Computed values

PBEsol+DMFT run on Tl2PdClBr3 [Amm2] finished: long-time d-shell moment in the paramagnet (maximum over sites) = 0.000 μ_B, largest equal-time local magnetic moment of any d shell = 0.803 μ_B
PBEsol+DMFT run on Ti3In [I4/mmm], -1% uniaxial strain along [001] finished: long-time d-shell moment in the paramagnet (maximum over sites) = 0.234 μ_B, largest equal-time local magnetic moment of any d shell = 1.684 μ_B, mass enhancement factor = 1.267
PBEsol+DMFT run on Ni2AuSn [Fm-3m, #225] finished: long-time d-shell moment in the paramagnet (maximum over sites) = 0.062 μ_B, largest equal-time local magnetic moment of any d shell = 0.946 μ_B, mass enhancement factor = 1.341
PBEsol+DMFT run on Fe2Si [P-3m1, #164] finished: long-time d-shell moment in the paramagnet (maximum over sites) = 2.295 μ_B, largest equal-time local magnetic moment of any d shell = 2.569 μ_B
PBEsol+DMFT run on W3RhAl4 [Cmmm, #65] finished: long-time d-shell moment in the paramagnet (maximum over sites) = 0.015 μ_B, largest equal-time local magnetic moment of any d shell = 1.107 μ_B, mass enhancement factor = 1.010
PBEsol+DMFT run on RuB2 [Pmmn], -0.5% biaxial strain in the (100) plane finished: long-time d-shell moment in the paramagnet (maximum over sites) = 0.000 μ_B, largest equal-time local magnetic moment of any d shell = 1.502 μ_B, mass enhancement factor = 1.073
PBEsol+DMFT run on Hf2CoN [Cmcm, #63], -2.4% [010] uniaxial strain, lateral dimensions fixed finished: long-time d-shell moment in the paramagnet (maximum over sites) = 0.287 μ_B, largest equal-time local magnetic moment of any d shell = 1.443 μ_B, mass enhancement factor = 1.324
PBEsol+DMFT run on AlVO4 [Cmcm, #63] finished: long-time d-shell moment in the paramagnet (maximum over sites) = 0.052 μ_B, largest equal-time local magnetic moment of any d shell = 1.475 μ_B
PBEsol+DMFT run on NbCoGa2 [P4/mmm, #123], -2% [100] uniaxial strain finished: long-time d-shell moment in the paramagnet (maximum over sites) = 0.313 μ_B, largest equal-time local magnetic moment of any d shell = 1.707 μ_B, mass enhancement factor = 1.512
PBEsol+DMFT run on marcasite FeS2, (001)-plane biaxial strain: -0.75% finished: long-time d-shell moment in the paramagnet (maximum over sites) = 0.037 μ_B, largest equal-time local magnetic moment of any d shell = 1.411 μ_B
PBEsol+DMFT run on L12 NbIr3 finished: long-time d-shell moment in the paramagnet (maximum over sites) = 0.020 μ_B, largest equal-time local magnetic moment of any d shell = 1.692 μ_B, mass enhancement factor = 1.010
PBEsol+DMFT run on Hf2Mn3Ir [R-3m, #166], (11-20)-plane biaxial strain: -2% (remark: not the ground state) finished: long-time d-shell moment in the paramagnet (maximum over sites) = 1.893 μ_B, largest equal-time local magnetic moment of any d shell = 2.685 μ_B, mass enhancement factor = 3.676
PBEsol+DMFT run on Ni2AuSn2 [P3m1, #156], pressure: 9 GPa finished: long-time d-shell moment in the paramagnet (maximum over sites) = 0.048 μ_B, largest equal-time local magnetic moment of any d shell = 0.942 μ_B, mass enhancement factor = 1.176
PBEsol+DMFT run on full-Heusler MnRu2Sb finished: long-time d-shell moment in the paramagnet (maximum over sites) = 3.697 μ_B, largest equal-time local magnetic moment of any d shell = 3.833 μ_B
PBEsol+DMFT run on MnFe2Al3 [Cmmm, #65] finished: long-time d-shell moment in the paramagnet (maximum over sites) = 2.653 μ_B, largest equal-time local magnetic moment of any d shell = 3.031 μ_B
PBEsol+DMFT run on HfTi2Hg3 [P4/mmm, #123] finished: long-time d-shell moment in the paramagnet (maximum over sites) = 0.466 μ_B, largest equal-time local magnetic moment of any d shell = 1.814 μ_B, mass enhancement factor = 1.330
PBEsol+DMFT run on ordered ScZr0.5Ti0.5Ag4 [I4/mmm, #139] finished: long-time d-shell moment in the paramagnet (maximum over sites) = 0.908 μ_B, largest equal-time local magnetic moment of any d shell = 1.824 μ_B, mass enhancement factor = 1.721
PBEsol+DMFT run on Co3N [P-6m2, #187] finished: long-time d-shell moment in the paramagnet (maximum over sites) = 1.201 μ_B, largest equal-time local magnetic moment of any d shell = 1.752 μ_B, mass enhancement factor = 2.354
PBEsol+DMFT run on Ti2Ir [I4/mcm], on the lattice of Zr2Ir finished: long-time d-shell moment in the paramagnet (maximum over sites) = 0.290 μ_B, largest equal-time local magnetic moment of any d shell = 1.626 μ_B, mass enhancement factor = 1.327
PBEsol+DMFT run on MgLa2VO6 [R-3] finished: long-time d-shell moment in the paramagnet (maximum over sites) = 0.966 μ_B, largest equal-time local magnetic moment of any d shell = 1.519 μ_B
PBEsol+DMFT run on TaRuRhGa [F-43m, #216] finished: long-time d-shell moment in the paramagnet (maximum over sites) = 0.167 μ_B, largest equal-time local magnetic moment of any d shell = 1.476 μ_B, mass enhancement factor = 1.148
PBEsol+DMFT run on Cu3AlS4 [I-42m, #121] finished: long-time d-shell moment in the paramagnet (maximum over sites) = 0.037 μ_B, largest equal-time local magnetic moment of any d shell = 0.486 μ_B, mass enhancement factor = 1.032
PBEsol+DMFT run on Hf2TiMnAl3 [P6mm], +2% uniaxial strain along [11-20], other dimensions held finished: long-time d-shell moment in the paramagnet (maximum over sites) = 2.197 μ_B, largest equal-time local magnetic moment of any d shell = 2.857 μ_B
PBEsol+DMFT run on full-Heusler ScCo2Sn finished: long-time d-shell moment in the paramagnet (maximum over sites) = 0.494 μ_B, largest equal-time local magnetic moment of any d shell = 1.436 μ_B, mass enhancement factor = 2.074
PBEsol+DMFT run on Hf5Mo [Cmmm, #65] finished: long-time d-shell moment in the paramagnet (maximum over sites) = 0.111 μ_B, largest equal-time local magnetic moment of any d shell = 1.697 μ_B, mass enhancement factor = 1.021
PBEsol+DMFT run on MoSi4C5 [P3m1, #156] finished: long-time d-shell moment in the paramagnet (maximum over sites) = 0.145 μ_B, largest equal-time local magnetic moment of any d shell = 1.753 μ_B, mass enhancement factor = 1.127
PBEsol+DMFT run on W2Mo2Te5SSe2 [Pm] finished: long-time d-shell moment in the paramagnet (maximum over sites) = 0.067 μ_B, largest equal-time local magnetic moment of any d shell = 1.780 μ_B
PBEsol+DMFT run on Ni5Ag [P4/mmm, #123] finished: long-time d-shell moment in the paramagnet (maximum over sites) = 0.378 μ_B, largest equal-time local magnetic moment of any d shell = 1.041 μ_B, mass enhancement factor = 2.459
PBEsol+DMFT run on NbS [P63/mmc], started as wurtzite finished: long-time d-shell moment in the paramagnet (maximum over sites) = 0.188 μ_B, largest equal-time local magnetic moment of any d shell = 1.763 μ_B, mass enhancement factor = 1.161
PBEsol+DMFT run on CoAlGe [P4/nmm, #129], (110)-plane biaxial strain: +2% finished: long-time d-shell moment in the paramagnet (maximum over sites) = 0.280 μ_B, largest equal-time local magnetic moment of any d shell = 1.364 μ_B, mass enhancement factor = 1.508
PBEsol+DMFT run on NbFeIr6 [P-6m2, #187] (remark: not the ground state) finished: long-time d-shell moment in the paramagnet (maximum over sites) = 1.764 μ_B, largest equal-time local magnetic moment of any d shell = 2.421 μ_B, mass enhancement factor = 1.974
PBEsol+DMFT run on ScMnCuPt [F-43m, #216] finished: long-time d-shell moment in the paramagnet (maximum over sites) = 3.781 μ_B, largest equal-time local magnetic moment of any d shell = 3.883 μ_B